Computed values

hydroxylated monoclinic HfO₂(001) surface (7.6 bridging OH/nm²), C atom (bonded to 3 H and C) of intact adsorbed acetic acid, coverage 0.95 × 10¹⁴ cm⁻² / r2SCAN ΔSCF on r2SCAN+rVV10 geometries (remark: its lab check passed, but had no case like this; at best metastable, as a reacted form is lower) / C 1s binding energy (referenced to the vacuum level of the adsorbate-free surface, calibrated to one measured line): 291.17 eV
pristine GaAs(110), C atom (bonded to 3 H and N; one of 6 alike) of intact adsorbed SiH(NMe2)3, coverage 0.74 × 10¹⁴ cm⁻² / PBEsol ΔSCF on r2SCAN+rVV10 geometries (remark: its lab check passed, but had no case like this) / C 1s binding energy (referenced to the vacuum level of the adsorbate-free surface, calibrated to one measured line): 291.11 eV
clean diamond(100)-(2×1) surface with symmetric dimers, surface C atom (bonded to 3 C, and to Hf of the adsorbate; 0.2 Å above the adsorbate-free surface's top heavy atom) beside intact adsorbed HfCl4, coverage 0.99 × 10¹⁴ cm⁻² / HSE06 ΔSCF on r2SCAN+rVV10 geometries (remark: its lab check passed, but had no case like this; a lower magnetic state wasn't used) / C 1s binding energy (referenced to the vacuum level of the adsorbate-free surface, calibrated to one measured line): 289.60 eV / C 1s core-level shift with respect to the substrate line: -1.40 eV
bare Cu(100) surface, C atom (in CO; bonded to O, and to 4 Cu of the surface) of the adsorbed product of the step CoCp(CO)2 → Co(C5H5)(CO)* + CO*, coverage 0.99 × 10¹⁴ cm⁻² / r2SCAN ΔSCF on r2SCAN+rVV10 geometries (remark: its lab check passed, but had no case like this; the product may have lower forms) / binding energy of the C 1s photoemission line (zero at the Fermi level, calibrated using one measured line): 285.50 eV
Si₀.₅Ge₀.₅(100)-(2×1) with the dangling bond of every dimer atom saturated by one Cl, C atom (in C2H6Al; bonded to 3 H and Al; one of 2 alike) of reacted AlMe3 (split into C2H6AlCl (with Cl from the slab, on Cl) and CH3 (on Si)), coverage 0.82 × 10¹⁴ cm⁻² / PBEsol ΔSCF on r2SCAN+rVV10 geometries (remark: its lab check passed, but had no case like this; one random arrangement of the alloy; other products may be lower) / C 1s binding energy (referenced to the vacuum level of the adsorbate-free surface, calibrated to one measured line): 288.53 eV
hydroxylated rutile SnO2(110), with 4.7 terminal OH and 4.7 bridging OH per nm², C atom (in C4H12N2Sn; bonded to 3 H and N; one of 4 alike) of the adsorbed product of the step O-H* + O-Sn(NMe2)3* → (O)2Sn(NMe2)2* + HNMe2 (earlier: Sn(NMe2)4 binds at O-H and loses NMe2 as HNMe2), coverage 0.78 per nm² / r2SCAN ΔSCF on r2SCAN+rVV10 geometries (remark: its lab check passed, but had no case like this; the product may have lower forms) / C 1s binding energy (referenced to the vacuum level of the adsorbate-free surface, calibrated to one measured line): 291.24 eV
bare Rh(111) surface, C atom (bonded to H, C and Co, and to 2 Rh of the surface) of intact adsorbed dicobalt hexacarbonyl tert-butylacetylene, coverage 1.01 × 10¹⁴ cm⁻² / RPBE ΔSCF on r2SCAN+rVV10 geometries (remark: its lab check passed, but had no case like this; partly dissociated, with a bond stretched by over 18%; at best metastable, as a reacted form is lower) / binding energy of the C 1s photoemission line (zero at the Fermi level, calibrated using one measured line): 284.06 eV
bare Pd(111) surface, C atom (bonded to 3 H and C; one of 2 alike) of intact adsorbed iPrOH, coverage 0.95 × 10¹⁴ cm⁻² / r2SCAN ΔSCF on r2SCAN+rVV10 geometries / binding energy of the C 1s photoemission line (zero at the Fermi level, calibrated using one measured line): 284.28 eV
bare h-La₂O₃(0001), C atom (bonded to 3 H and C; one of 2 alike) of intact adsorbed iPrOH, coverage 0.83 × 10¹⁴ cm⁻² / r2SCAN ΔSCF on r2SCAN+rVV10 geometries (remark: its lab check passed, but had no case like this; a little less sure, as it converged slowly) / C 1s binding energy (referenced to the vacuum level of the adsorbate-free surface, calibrated to one measured line): 289.58 eV
bare (101̄0)-oriented β-Si₃N₄ surface, C atom (bonded to H and 2 C; one of 5 alike) of intact adsorbed aniline, coverage 0.76 × 10¹⁴ cm⁻² / HSE06 ΔSCF on r2SCAN+rVV10 geometries (remark: its lab check passed, but had no case like this; at best metastable, as a reacted form is lower; a bond of the surface opens; less sure, as electrons probably drifted into a level that the hole pulls down) / C 1s binding energy (referenced to the vacuum level of the adsorbate-free surface, calibrated to one measured line): 291.59 eV
fluorinated wurtzite ZnO(0001), with 5.6 bridging F per nm², C atom (in C3H9Si; bonded to 3 H and Si; one of 3 alike) of reacted SiMe3Cl (split into C3H9FSi (with F from the slab, with no bond to the surface) and Cl (on Zn)), coverage 0.92 × 10¹⁴ cm⁻² / PBEsol ΔSCF on r2SCAN+rVV10 geometries (remark: its lab check passed, but had no case like this; the slab has an unscreened polarization field; the slab's own field lowers the top's lines by roughly 0.2 eV against the substrate's; other products may be lower) / C 1s binding energy (referenced to the vacuum level of the adsorbate-free surface, calibrated to one measured line): 289.87 eV
hydroxylated monoclinic ZrO₂(1̄11) surface (4.5 bridging OH/nm²), C atom (bonded to 3 C and Pt) of intact adsorbed Pt(MeCp)Me3, coverage 0.75 × 10¹⁴ cm⁻² / PBEsol ΔSCF on r2SCAN+rVV10 geometries (remark: its lab check passed, but had no case like this) / C 1s binding energy (referenced to the vacuum level of the adsorbate-free surface, calibrated to one measured line): 289.85 eV
HfO₂/SiO₂ on (001) Si₀.₇₅Ge₀.₂₅ coherently strained to silicon, added C atom (bonded to 3 H at 1.08 to 1.09 Å and 1 Si at 1.86 Å; 0.3 Å into the amorphous SiO2 from the Si0.75Ge0.25/SiO2 interface at the channel's upper face) at a Si dangling bond (backed by one Ge, one O and one Si) with added CH3 (charge 0; 0.2 Å into the amorphous SiO2 from the Si0.75Ge0.25/SiO2 interface at the channel's upper face) in a stack / HSE06 ΔSCF (remark: atoms' shifts narrowly missed their lab check; one small model of the interface; the alloy is an ordered stand-in) / C 1s line position on the binding-energy scale (Si₀.₇₅Ge₀.₂₅ VBM at zero, calibrated to one measured line): 283.29 eV
α-cristobalite SiO₂(101) surface with 4.9 single silanol groups per nm², C atom (in C2H5Cl3W; bonded to 2 H, C and W) of the adsorbed product of the step O-WCl4* + BEt3 → O-WEtCl3* + BEt2Cl (earlier: WCl5 binds at O-H and loses Cl as HCl), coverage 0.61 × 10¹⁴ cm⁻² / PBEsol ΔSCF on r2SCAN+rVV10 geometries (remark: its lab check passed, but had no case like this; the product may have lower forms) / C 1s binding energy (referenced to the vacuum level of the adsorbate-free surface, calibrated to one measured line): 289.81 eV
Si(100)-(2×1), with one Br on each dimer atom, C atom (in CH3; bonded to 3 H, and to Si of the surface) of reacted AlMe3 (split into C2H6AlBr (with Br from the slab, with no bond to the surface) and CH3 (on Si)), coverage 0.85 per nm² / r2SCAN ΔSCF on r2SCAN+rVV10 geometries (remark: its lab check passed, but had no case like this; other products may be lower) / C 1s binding energy (referenced to the vacuum level of the adsorbate-free surface, calibrated to one measured line): 289.04 eV
bare Al(111) surface, C atom (in CH3; bonded to 3 H, and to Al of the surface) of the adsorbed product of the step OMe* → O* + CH3* (earlier: OMe is adsorbed alone), coverage 0.91 × 10¹⁴ cm⁻² / RPBE ΔSCF on r2SCAN+rVV10 geometries (remark: its lab check passed, but had no case like this; the product may have lower forms) / binding energy of the C 1s photoemission line (zero at the Fermi level, calibrated using one measured line): 283.39 eV
2×1-reconstructed Ge(100) slab with both atoms of every dimer singly H-terminated, C atom (in C4H10AlO; bonded to H, O and 2 C) of the adsorbed product of the step Ge-H* + AlMe2(OiPr) → Ge-AlMe(OiPr)* + CH4, coverage 0.78 × 10¹⁴ cm⁻² / r2SCAN ΔSCF on r2SCAN+rVV10 geometries (remark: its lab check passed, but had no case like this; the product may have lower forms) / C 1s binding energy (referenced to the vacuum level of the adsorbate-free surface, calibrated to one measured line): 290.86 eV
Mo(110)/a-SiO₂/Mo(110) stack with 1.8 extra O atoms per nm², added C atom (bonded to 1 Si at 1.84 Å and 3 Mo at 2.09 to 2.20 Å; 1.4 Å outside the electrode's outer plane) at C on O's site (1.4 Å outside the electrode's outer plane) in a stack / PBEsol ΔSCF on r2SCAN geometries (remark: atoms' shifts narrowly missed their lab check; one small model of the interface; the stack has a lower, rebuilt form; the oxide's binding energies are probably too high) / C 1s CEBE (zero at EF, scale calibrated to one measured line): 282.68 eV
bare Co(0001) surface, C atom (bonded to 2 H, N and C; one of 3 alike) of intact adsorbed NEt3, coverage 1.19 × 10¹⁴ cm⁻² / PBEsol ΔSCF on r2SCAN+rVV10 geometries (remark: its lab check passed, but had no case like this; the hole is probably overscreened in this small cell) / binding energy of the C 1s photoemission line (zero at the Fermi level, calibrated using one measured line): 285.83 eV
bare (101) surface of anatase TiO₂, C atom (bonded to 2 F and 2 C; one of 4 alike) of intact adsorbed octafluorocyclobutane, coverage 0.86 × 10¹⁴ cm⁻² / r2SCAN ΔSCF on r2SCAN+rVV10 geometries (remark: its lab check passed, but had no case like this) / C 1s binding energy (referenced to the vacuum level of the adsorbate-free surface, calibrated to one measured line): 296.39 eV
bare C54-TiSi2(001), C atom (in C3H8N; bonded to 3 H and N) of reacted Ti(NEtMe)4 (split into C9H24N3Ti (on Si and Ti) and C3H8N (on Ti)), coverage 0.64 per nm² / r2SCAN ΔSCF on r2SCAN+rVV10 geometries (remark: its lab check passed, but had no case like this; the thin slab distorts; the surface is metastable, as it has a lower form; other products may be lower) / binding energy of the C 1s photoemission line (zero at the Fermi level, calibrated using one measured line): 285.25 eV
bare Ti(0001) surface, C atom (in C2H5S; bonded to 3 H and C) of reacted EtSH (split into C2H5S (on Ti) and H (on Ti)), coverage 0.84 × 10¹⁴ cm⁻² / r2SCAN ΔSCF on r2SCAN+rVV10 geometries (remark: its lab check passed, but had no case like this; other products may be lower) / binding energy of the C 1s photoemission line (zero at the Fermi level, calibrated using one measured line): 285.26 eV
bare W(110) surface, C atom (in C2H6Ga; bonded to 3 H and Ga) of the adsorbed product of the step GaMe3 → GaMe2* + Me*, coverage 0.88 × 10¹⁴ cm⁻² / RPBE ΔSCF on r2SCAN+rVV10 geometries (remark: its lab check passed, but had no case like this; the product may have lower forms) / binding energy of the C 1s photoemission line (zero at the Fermi level, calibrated using one measured line): 283.52 eV
Al₂O₃ (amorphous, bare surface), C atom (bonded to 2 O and C) of intact adsorbed acetic acid, coverage 0.90 × 10¹⁴ cm⁻² / r2SCAN ΔSCF on r2SCAN+rVV10 geometries (remark: one small patch, and a learned potential made the glass; at best metastable, as a reacted form is lower; less sure, as electrons probably drifted into a level that the hole pulls down) / C 1s binding energy (referenced to the vacuum level of the adsorbate-free surface, calibrated to one measured line): 295.88 eV